Calculated properties

[r2SCAN] cubic protactinium germanide (PaGe3) [No. 221]: 4p-projected electron count per Ge site in the occupied bands = 2.3, occupied Ge 4p band centre relative to E_F = -3.14 eV
[r2SCAN] trigonal La3Ga3Al2SnO14 [No. 150]: 4p-projected electron count per Ga site in the occupied bands = 0.8, band center ε_4p − E_VBM of occupied Ga states = -2.96 eV, 3p-projected electron count per Al site in the occupied bands = 0.6, band center ε_3p − E_VBM of occupied Al states = -2.57 eV, 5s-projected electron count per Sn site in the occupied bands = 0.6, band center ε_5s − E_VBM of occupied Sn states = -5.77 eV
[r2SCAN+U] triclinic KCo(SO4)2 [No. 2]: 3p-projected electron count per K site in the occupied bands = 6.0, band center ε_3p − E_VBM of occupied K states = -10.74 eV, 3d-projected electron count per Co site in the occupied bands = 6.7, band center ε_3d − E_VBM of occupied Co states = -4.82 eV, 3p-projected electron count per S site in the occupied bands = 1.2, band center ε_3p − E_VBM of occupied S states = -6.04 eV
[r2SCAN] tetragonal intermetallic MnCu4Zn15 [No. 123]: 3d-projected electron count per Mn site in the occupied bands = 5.9, occupied Mn 3d band centre relative to E_F = -2.71 eV, 3d-projected electron count per Cu site in the occupied bands = 9.8, occupied Cu 3d band centre relative to E_F = -3.65 eV, 3d-projected electron count per Zn site in the occupied bands = 10, occupied Zn 3d band centre relative to E_F = -7.97 eV
[r2SCAN+rVV10] tetragonal potassium thallium vanadium selenide (KTl2VSe4) [No. 121]: 3p-projected electron count per K site in the occupied bands = 6.0, band center ε_3p − E_VBM of occupied K states = -13.31 eV, 6s-projected electron count per Tl site in the occupied bands = 1.8, band center ε_6s − E_VBM of occupied Tl states = -4.08 eV, 6p-projected electron count per Tl site in the occupied bands = 1.1, 3d-projected electron count per V site in the occupied bands = 3.7
[r2SCAN] ZrPd3Au3 [P63/m]: 4d-projected electron count per Zr site in the occupied bands = 3.0, occupied Zr 4d band centre relative to E_F = -3.45 eV, 4d-projected electron count per Pd site in the occupied bands = 9.4, occupied Pd 4d band centre relative to E_F = -2.59 eV, 5d-projected electron count per Au site in the occupied bands = 9.6, occupied Au 5d band centre relative to E_F = -5.06 eV
[r2SCAN] monoclinic LiPr2(CN2)2F3 [No. 15]: 5d-projected electron count per Pr site in the occupied bands = 1.2, band center ε_5d − E_VBM of occupied Pr states = -4.09 eV, 2p-projected electron count per C site in the occupied bands = 1.9, band center ε_2p − E_VBM of occupied C states = -4.47 eV, 2p-projected electron count per N site in the occupied bands = 3.9, band center ε_2p − E_VBM of occupied N states = -2.79 eV
[r2SCAN] orthorhombic calcium indium phosphide (Ca5In2P6) [No. 55]: 5s-projected electron count per In site in the occupied bands = 1.1, band center ε_5s − E_VBM of occupied In states = -6.86 eV, 5p-projected electron count per In site in the occupied bands = 2.0, 3p-projected electron count per P site in the occupied bands = 4.4, band center ε_3p − E_VBM of occupied P states = -2.34 eV